DFT results

RuFe₂Ni (P4/mmm, no. 123), (110)-oriented surface, film thickness 6.3 Å by MACE-MPA-0 (machine-learned potential) → surface formation energy 2.0 J m⁻²
wurtzite InAs (P6₃mc, no. 186), (101̄0)-oriented surface, film thickness 14.9 Å by r2SCAN+rVV10 (remark: doubtful: it includes the strain energy of another functional's geometry) → surface formation energy 0.6 J m⁻²; vs experiment: InAs (F-43m): surface energy = 0.43 J/m² (single crystal, (110) face, indentation)
PtCuAl₄ (I422, no. 97) by DFT (PBEsol) → mean density of states in a window of roughly ±0.4 eV centred on EF 0.373 states/eV per atom
Mo₃S₄SeTe (Cm, no. 8), two-dimensional crystal, 1L nanosheet by PBE+D3(BJ) (remark: doubtful) → average electron effective mass 0.64 m_e
β-Si₃N₄, (0001)-oriented surface, film thickness 5.9 Å by DFT (PBE) → average distance from each atom to its closest neighbor 1.669 angstrom, film thickness (nucleus to nucleus) 4.855 angstrom, minimum atomic pair distance r_min 1.616 angstrom
RhCo (R3̄m, no. 166), (112̄0)-oriented surface, film thickness 5.2 Å by DFT (PBEsol) → mean density of states in a window of roughly ±0.2 eV centred on EF 1.438 states/eV per atom, degree of spin polarisation around EF -24.81 %, largest atomic spin magnetic moment 1.981 μB
Pb7S5Te2 (P-1) by DFT (PBE) → theoretical max. energy gap near EF 0.321 eV, theoretical energy of the lowest unoccupied state relative to the highest occupied state 0.321 eV
AlB2-type NbB₂ (P6/mmm, no. 191), neutral niobium-site vacancy, simulation box of 24 atoms by r2SCAN meta-GGA → average displacement of first-nearest-neighbor atoms away from the defect site -0.044 angstrom, greatest distance moved by any host atom 0.045 angstrom